{"formula": "gas-phase ion-pair process e⁻ + Ta(NH₂)₂ → Ta(NH₂)⁺ + NH₂⁻ + e⁻", "xc": "ωB97M-V//ωB97X-D3(BJ)", "remark": "not checked against measurements; a ground state's spin is unsure", "thermochemical threshold at 0 K [eV]": 10.72}
{"formula": "e + BF(OH) → F + B(OH)+ + 2e (dissociative ionization, gas phase)", "xc": "PBE0-D3(BJ)//ωB97X-D3(BJ)", "remark": "not checked against measurements", "thermochemical threshold at 0 K [eV]": 14.73}
{"formula": "electron-impact fragmentation of HfF₄(OH₂) gas into the cation HfF₃(OH₂)⁺ and the atomic anion F⁻", "xc": "ωB97M-V//ωB97X-D3(BJ)", "remark": "not checked against measurements", "thermochemical threshold at 0 K [eV]": 9.79}
{"formula": "gas-phase dissociative ionization e⁻ + WO2(OMe) → WO(OMe)⁺ + O + 2 e⁻", "xc": "CCSD(T)//ωB97X-D3(BJ)", "remark": "not checked against measurements; a ground state's spin is unsure", "thermochemical threshold at 0 K [eV]": 14.97}
{"formula": "dissociative electron attachment to gas-phase WHCl₄ yielding WCl₄⁻ + H", "xc": "PBE0-D3(BJ)//ωB97X-D3(BJ)", "remark": "not checked against measurements", "thermochemical threshold at 0 K [eV]": -0.29}
{"formula": "gas-phase dissociative electron attachment e⁻ + ZnH(OiPr) → ZnH + OiPr⁻", "xc": "r2SCAN-D4//ωB97X-D3(BJ)", "remark": "not checked against measurements", "thermochemical threshold at 0 K [eV]": 1.95}
{"formula": "gas-phase dissociative electron attachment e⁻ + GaMeBr → GaBr⁻ + CH3", "xc": "ωB97M-V//ωB97X-D3(BJ)", "remark": "not checked against measurements", "thermochemical threshold at 0 K [eV]": 0.55}
{"formula": "gas-phase dissociative ionization e⁻ + WO(NMe2) → WO⁺ + NMe2 + 2 e⁻", "xc": "PBE0-D3(BJ)//ωB97X-D3(BJ)", "remark": "not checked against measurements", "thermochemical threshold at 0 K [eV]": 11.45}
{"formula": "gas-phase dissociative ionization e⁻ + MoCl5(NHtBu) → MoCl4(NHtBu) + Cl⁺ + 2 e⁻", "xc": "PBE0-D3(BJ)//ωB97X-D3(BJ)", "remark": "not checked against measurements; the neutral has a lower form", "thermochemical threshold at 0 K [eV]": 14.18}
{"formula": "the gas-phase dissociative electron attachment e⁻ + GeClI → GeI⁻ + Cl", "xc": "r2SCAN-D4//ωB97X-D3(BJ)", "remark": "not checked against measurements", "thermochemical threshold at 0 K [eV]": 2.39}
{"formula": "gas-phase ion-pair formation e⁻ + C5F10O → i-C3F7⁻ + CF3CO⁺ + e⁻", "case": "parent molecule: perfluoro(3-methyl-2-butanone)", "xc": "ωB97M-V//ωB97X-D3(BJ)", "remark": "not checked against measurements", "thermochemical threshold at 0 K [eV]": 9.27}
{"formula": "gas-phase ion-pair formation e⁻ + HfCp2F2 → HfCpF2⁺ + Cp⁻ + e⁻", "xc": "r2SCAN-D4//ωB97X-D3(BJ)", "remark": "not checked against measurements", "thermochemical threshold at 0 K [eV]": 8.94}